Computed values

monoclinic W3HfSi3Ge in Pm, #6; DFT-PBE; mean distance from the W site to its 7 nearest neighbours 2.619 Å
monoclinic W2TiHfSi4 in Pm, #6; DFT-r2SCAN; mean distance from the W site to its 7 nearest neighbours 2.610 Å
monoclinic WO2 in P21/c, #14; DFT-PBEsol; mean distance from the W site to its 7 nearest neighbours 2.070 Å